HSE06 on r2SCAN geometries predicts that an O atom (bonded to 1 In, 1 Ga and 2 Zn; 3.49 Å from the defect) at interstitial H (charge -1; as a hydroxyl; nearest metals Ga at 2.4 Å, In at 2.5 Å, In at 2.8 Å, In at 3.2 Å and Zn at 3.3 Å) in amorphous InGaZnO4 quenched at 3 K/ps (remark: such values missed their lab check; a learned potential made the glass; it may ionize in a larger cell; metals trap two of the electrons, and in HSE06 such forms are almost never as stable as charge +1; includes a lasting rearrangement of the glass; the sign means little, as η is near 1) has a ¹⁷O NMR quadrupolar coupling parameter C_Q of -3.11 MHz.